Task: estimate the BLYP result for the (100) surface of La4InTe3 (I4/mmm) (12.8 Å film) (remark: doubtful: it includes the strain energy of another functional's geometry).
Answer: surface energy γ 0.3 J/m²

Q: What does PET-OMat-S (machine-learned potential) give for Si8Ge3C3Sn2 (Pm)?
A: The v_L (polycrystal) is 6.222 km/s, the speed of sound (shear waves, polycrystal) is 3.527 km/s and the θ_D from the mean sound velocity is 443.4 K.